[DFT (PBEsol)] orthorhombic HfScNO₂ [#24]: formation energy = -2.85 eV/atom
[SevenNet-0 (machine-learned potential)] La2CoAg3Si4 [C222] (remark: not the ground state): formation energy = -0.51 eV/atom
[rVV10] GdHBr2 [P63/mmc]: formation energy = -1.76 eV/atom
[OFR2] orthorhombic TaHf₂N [#65]: formation energy = -0.88 eV/atom
[DFT (PBEsol)] HfTi3P4 [Pm-3m]: formation energy = -1.19 eV/atom
[vdW-DF] orthorhombic CdPb₂SSe₂ [#44]: formation energy = -0.69 eV/atom
[r2SCAN meta-GGA] Ta2NbN3 [Cm]: formation energy = -1.34 eV/atom
[DFT (PBEsol)] NaRa2O6Br [Fm-3m]: formation energy = -1.45 eV/atom
[GAM] rhombohedral CdB₂TiO₆ [#148] (remark: doubtful: it includes the strain energy of another functional's geometry): formation energy = -2.04 eV/atom
[PET-OMAD-S+D3(BJ) (machine-learned potential)] half-Heusler MgNaP [#216]: formation energy = -0.54 eV/atom
[r2SCAN meta-GGA] trigonal AgYSe₂ [#156]: formation energy = -1.43 eV/atom
[r2SCAN meta-GGA] tetragonal NiMo₂W [#139]: formation energy = 0.25 eV/atom
[MACE-MPA-0 (machine-learned potential)] SrNiPtZn2 [Cmcm]: formation energy = -0.45 eV/atom
[DFT (PBEsol)] cubic ordered Mg₀.₂₅Cd₀.₇₅Te [#215]: formation energy = -0.49 eV/atom
[DFT (PBEsol)] monoclinic ordered Ga₀.₇₅Al₀.₂₅Sb₀.₇₅As₀.₂₅ [#6]: formation energy = -0.15 eV/atom
[DFT (PBEsol)] InGaNAs [Pmc21]: formation energy = -0.16 eV/atom
[r2SCAN+rVV10] tetragonal Cu₂SrSiSe₄ [#121]: formation energy = -0.84 eV/atom
[r2SCAN meta-GGA] BaPdP [P-6m2]: formation energy = -1.07 eV/atom
[WC] cubic InCuY₂ [#225] (remark: doubtful: it includes the strain energy of another functional's geometry): formation energy = -0.34 eV/atom
[r2SCAN meta-GGA] Ag3Bi [Pmmn]: formation energy = 0.08 eV/atom
[MS-PBEl] hexagonal V₂GeN [#194]: formation energy = -0.69 eV/atom
[DFT (PBEsol)] rhombohedral KOsF₆ (potassium hexafluoroosmate(V)) [#148]: formation energy = -2.16 eV/atom
[r2SCAN meta-GGA] ScPdSi [P-62m]: formation energy = -1.02 eV/atom
[PET-MAD-S 1.6 (machine-learned potential)] monoclinic Al₃Pt [#11]: formation energy = -0.51 eV/atom
[HSE06 hybrid DFT] HfPb [Cmcm]: formation energy = 0.07 eV/atom
[r2SCAN meta-GGA] orthorhombic AlTaSi [#43]: formation energy = -0.38 eV/atom
[DFT (PBEsol)] Lu2Se3 [R-3c]: formation energy = -1.76 eV/atom
[SCAN] tetragonal NiIr₂W [#139] (remark: doubtful: it includes the strain energy of another functional's geometry): formation energy = -0.28 eV/atom
[PET-MAD-S 1.6 (machine-learned potential)] rhombohedral BaTiF₆ (barium hexafluorotitanate) [#166]: formation energy = -4.01 eV/atom
[SevenNet-l3i5+D3(BJ) (machine-learned potential)] monoclinic CaK₂I₃Br [#8]: formation energy = -1.90 eV/atom
[r2SCAN-L] tetragonal Pt₂W [#139]: formation energy = -0.16 eV/atom
[r2SCAN+rVV10] monoclinic ordered MoSe₀.₅Te₁.₅ [#6]: formation energy = -0.39 eV/atom